bare W(110), inhibitor layer of CF3COOH (bound by CF3COOH → C2OF3* + O* + ½ H2), 1.48 nm² cell | RPBE//r2SCAN+rVV10 (remark: r2SCAN+rVV10 missed its lab check on layers' densities and losses; the first product reacted further) | reaction energy per additional molecule on increasing the coverage from 0 to 0.7 nm⁻² -2.71 eV | reaction energy per additional molecule on increasing the coverage from 0.7 to 1.3 nm⁻² -2.81 eV | reaction energy per additional molecule on increasing the coverage from 1.3 to 2 nm⁻² -2.52 eV | reaction energy per additional molecule on increasing the coverage from 2 to 2.7 nm⁻² -1.64 eV | reaction energy per additional molecule on increasing the coverage from 2.7 to 3.4 nm⁻² -1.54 eV | reaction energy per additional molecule on increasing the coverage from 3.4 to 4 nm⁻² -0.14 eV
diamond-cubic Ge (Fd-3m), vacancy of Ge next to interstitial O, at the measured lattice, charge -1, spin 1/2, about Cs symmetry, nucleus: Ge with 3 Ge at 2.46 to 2.55 Å, 3.19 Å from the atom with the most spin | r2SCAN on HSE06 geometries (remark: probably depends on the cell's size; sensitive to the k-mesh; the isotropic part lacks core polarization) | ⁷³Ge Fermi contact hyperfine interaction -233 MHz | b(⁷³Ge) (hyperfine tensor with A∥ = a + 2b) -6.23 MHz